{"formula": "Ba2NbSnO6", "sg": "Fm-3m, #225", "xc": "r2SCAN", "remark": "doubtful: the cell and its end members may not have kept one structure", "energy of mixing from BaSnO3 and BaNbO3 in the Pm-3m structure [meV/atom]": 75.81}